crystal	space group	system	observed	theory	calculated lowest direct band-gap energy E_dir [eV]
LiZnP	F-43m, No. 216	under uniaxial strain of -2.25% in the [111] direction, other dimensions fixed	-	HSE06@PBE	2.627
corundum-type In2S3	-	-	In2S3 (β, I41/amd): smallest direct gap 2.03 eV (300 K, optical)	HSEsol	1.655
cubic SrF2	-	-	-	HSEsol	9.086
Zn2SSe	P-4m2, No. 115	(001) in-plane biaxial strain of -3%, no out-of-plane cell relaxation	-	DFT-LDA	1.784